First-principles data

V_O+F near the 4H-SiC(11-20)/SiO2 interface (0.6 Å into the amorphous SiO2 from interface 1) was studied in HISS (remark: one site in one model; shallow levels aren't counted), where its thermodynamically stable charge state with EF at the 4H-SiC valence band maximum equals 1 e and its q(EF = EC), 4H-SiC equals -1 e. Within DFT-HSE06, Si on C's site near the interface of Al2O3 on 4H-SiC(0001) (5.8 Å into the 4H-SiC from interface 2, the C face, (000-1), of 4H-SiC against Al2O3, at a site bonded to 4 Si) (remark: one site in one model; shallow levels aren't counted) is found to have a thermodynamically stable charge state with EF at the 4H-SiC valence band maximum of 1 e and a q(EF = EC), 4H-SiC of 0.00 e.